1. AlBNP (P-6m2, #187), (0001) in-plane biaxial strain of -2%: PBE+D3(BJ) cell parameter a 3.094 Å, c-axis lattice parameter 6.499 Å, density 2.551 g/cm³, ⟨dNN⟩ 1.786 Å, shortest center-to-vertex distance in the N coordination polyhedron 1.786 Å, longest center-to-vertex distance in the N coordination polyhedron 1.786 Å
2. ZnAl6SnN8 (Pm, #6), uniaxial strain ε = -1.5% along [010]: DFT-PBE cell parameter a 5.180 Å, unit cell dimension b 6.278 Å, c-axis lattice parameter 5.566 Å, density 4.202 g/cm³, ⟨dNN⟩ 1.908 Å, shortest center-to-vertex distance in the Al coordination polyhedron 1.863 Å